Calculations on gaseous As(SMe)3 with PBE0-D3(BJ) yield a dipole moment of 0.78 D, an E_HOMO of -6.59 eV, a calculated HOMO-LUMO energy gap of 5.61 eV, a zero point energy of 309.2 kJ mol⁻¹, a standard molar entropy at 298 K of 465 J/(mol K) and a harmonic wavenumber of the strongest infrared band of 3058 cm⁻¹.